DFT results

compound; symmetry; case; functional; remark; result; experimental value
an extra Mo atom in amorphous AlN; -; mean over cells' lowest sites; HSE06 on r²SCAN geometries; "not checked against measurements; a learned potential made the glass"; "transition level above valence band (+4/+3) 0.72 eV; transition level above valence band (+3/+2) 1.30 eV; transition level above valence band (+2/+1) 1.59 eV; transition level above valence band (+1/0) 2.15 eV"; -
Mg interstitial in a-MgSiO3; -; averaged over the lowest-energy site in each cell; PBEsol on r²SCAN geometries; "not checked against measurements; a learned potential made the glass; a charge between them is left out, as it didn't stay on the guest"; transition level above valence band (+2/0) 2.90 eV; -
AlN; -; titanium-on-aluminum substitution, global-minimum configuration found for each charge state; r²SCAN; not checked against measurements; "transition level above valence band (+1/0) 3.23 eV; pressure coefficient of the transition level's height above the valence band (+1/0) 11 meV/GPa; pressure coefficient of the transition level's depth below the conduction band (+1/0) 31 meV/GPa"; -
Si; -; substitutional iridium impurity; DD-RSH-CAM; "not converged with the cell's size; spin-orbit coupling matters here, and is left out; less sure for a partly filled d or f shell"; "transition level above valence band (0/-1) 0.94 eV; transition level below conduction band (0/-1) 0.14 eV"; Si (Fd-3m): defect level below the conduction band 0.24 eV (for Ir, acceptor, substitutional, DLTS)
cristobalite-like GeSe2; I-42d; vanadium-on-germanium substitution; DD-RSH-CAM; "less sure for a partly filled d or f shell; this method missed its lab check"; "transition level above valence band (0/-1) 0.62 eV; transition level below conduction band (0/-1) 2.25 eV"; -
N occupying the oxygen site in amorphous 1:1:4 In-Ga-Zn oxide; -; O site, first-shell Zn at 1.99, 2.03, 2.04 and 2.09 Å in the undefected cell; HSE06; "a learned potential made the glass; not checked against measurements, and a related check on crystals missed; one site in one model"; transition level above valence band (+1/-1) 1.38 eV; -
Y3Al5O12 garnet; -; molybdenum interstitial; DD-RSH-CAM; "a lower state may be missing; less sure for a partly filled d or f shell; the host's gap may be too wide; this method missed its lab check"; "transition level above valence band (+5/+4) 2.30 eV; transition level below conduction band (+5/+4) 5.79 eV; transition level above valence band (+4/+3) 3.58 eV; transition level below conduction band (+4/+3) 4.51 eV; transition level above valence band (+3/+2) 5.27 eV; transition level below conduction band (+3/+2) 2.82 eV"; -
S-substitutional W in freestanding ML 2H-MoS2; -; -; r²SCAN+rVV10; such values missed their lab check; "transition level above valence band (0/-1) 1.71 eV; transition level below conduction band (0/-1) 0.06 eV; transition level relative to the vacuum level (0/-1) -4.46 eV"; -
cubic Dy2O3; -; sulfur-on-oxygen substitution; DD-RSH-CAM; "an unsure finite-size correction; the host's gap may be too wide; 4f levels left out"; "transition level above valence band (+6/+2) 1.97 eV; transition level below conduction band (+6/+2) 4.77 eV"; -
Mo-substitutional Pt in freestanding ML 2H-MoSe2; -; -; dielectric-dependent range-separated hybrid r²SCAN; such values missed their lab check; "transition level above valence band (0/-1) 1.62 eV; transition level below conduction band (0/-1) 0.81 eV; transition level relative to the vacuum level (0/-1) -4.36 eV"; -
4H-SiC; P63mc; interstitial B; r²SCAN with HSE06 band edges; "a lower state may be missing; an unsure finite-size correction; the host's gap may be too narrow"; "transition level above valence band (+3/+2) 1.00 eV; transition level below conduction band (+3/+2) 2.14 eV"; -
monoclinic HfO2; P21/c; Al on Hf's site, net spin 1 μB at charge 0 and 0 μB at charge -1; HSE06; the same atoms are lower as another defect; "transition level above valence band (0/-1) 0.86 eV; transition level below conduction band (0/-1) 4.86 eV"; -
alpha-Si3N4; P31c; Be on Si's site, on the 6c site with 4 N neighbours at a mean 1.73 Å; G0W0 from r²SCAN + r²SCAN relaxation energies; "the host's gap may be too narrow; not converged with the cell's size; not checked against measurements"; transition level above valence band (-1/-2) 1.82 eV; -
W-substitutional Mg in freestanding ML 2H-WS2; -; -; r²SCAN+rVV10; such values missed their lab check; "transition level above valence band (-1/-2) 2.06 eV; transition level below conduction band (-1/-2) -0.08 eV; transition level relative to the vacuum level (-1/-2) -3.90 eV"; -
an extra Ga atom in organosilicate glass (SiCOH) with CH2 as a quarter of its bridges; -; mean over cells' lowest sites; r²SCAN+rVV10 on r²SCAN geometries; "not checked against measurements; the glass is a bond-switching model"; transition level above valence band (+1/0) 3.59 eV; -
monoclinic ZrO2; -; tellurium-on-oxygen substitution, 3-fold Zr-coordinated O site, mean distance 2.09 Å, total magnetic moment 0 μB for q = +2 and 1 μB for q = +1, metastable configuration for q = +1; r²SCAN; "it has rearranged away from the named sites; one charge is never the lowest (negative U); this method missed its lab check"; "transition level above valence band (+2/+1) 2.60 eV; transition level below conduction band (+2/+1) 1.55 eV"; -
Ge; -; substitutional hydrogen impurity; r²SCAN with HSE06 band edges; "an unsure finite-size correction; spin-orbit coupling matters here, and is left out; a less sure level; a charge may not be stable; this method missed its lab check"; "transition level above valence band (-1/-2) 0.43 eV; transition level below conduction band (-1/-2) 0.33 eV"; -
N on Se's site beside N on Se's site in the same plane in free-standing monolayer 2H-WSe2; -; -; r²SCAN+rVV10 + SOC; such values missed their lab check; "transition level above valence band (0/-1) 0.63 eV; transition level below conduction band (0/-1) 0.78 eV; transition level relative to the vacuum level (0/-1) -4.46 eV; transition level above valence band (-1/-2) 1.53 eV; transition level below conduction band (-1/-2) -0.12 eV; transition level relative to the vacuum level (-1/-2) -3.55 eV"; -
wurtzite BeO; P63mc; sulfur-on-oxygen substitution; r²SCAN with HSE06 band edges; "the host's gap may be too narrow; the carriers probably lie mostly on the host's atoms"; "transition level above valence band (+1/0) 1.79 eV; transition level below conduction band (+1/0) 7.77 eV; transition level above valence band (0/-2) 9.11 eV; transition level below conduction band (0/-2) 0.46 eV"; -
wurtzite CdS; P63mc; In on Cd's site; r²SCAN+rVV10 with HSE06 band edges + a hydrogenic model with r²SCAN's band mass; this method missed its lab check; "transition level above valence band (+1/0) 2.20 eV; transition level below conduction band (+1/0) 0.03 eV"; CdS (P63mc): defect level below the conduction band 0.03 eV (for In, donor, on Cd site), defect level below the conduction band 0.0338 eV (for In, donor)
GaN; -; gallium vacancy defect adjacent to a tin-on-gallium substitution, spin-polarized, total moment 3 μB at charge state +1 and 2 μB at charge state 0; DD-r²SCAN; the spin is unsure; "transition level above valence band (+1/0) 1.18 eV; transition level below conduction band (+1/0) 2.51 eV"; -
alpha-Al2O3; R-3c; C on O's site, in its lowest form at each charge; r²SCAN; not checked against measurements; "transition level above valence band (0/-1) 3.01 eV; pressure coefficient of the transition level's height above the valence band (0/-1) 9 meV/GPa; pressure coefficient of the transition level's depth below the conduction band (0/-1) 40 meV/GPa"; -
ZnInGaO4; R3m; gold interstitial; r²SCAN with HSE06 band edges; "a lower state may be missing; the guest may have taken a host atom's site; spin-orbit coupling matters here, and is left out; less sure for a partly filled d or f shell; an unsure finite-size correction; the host's gap may be too narrow"; "transition level above valence band (+3/+1) 0.90 eV; transition level below conduction band (+3/+1) 2.13 eV"; -
rutile SnO2; P42/mnm; arsenic interstitial; G0W0 from r²SCAN + r²SCAN relaxation energies; "a lower state may be missing; an unsure finite-size correction; the host's gap may be too narrow; the guest may have taken a host atom's site; not converged with the cell's size; not checked against measurements"; transition level above valence band (+5/+3) 1.20 eV; -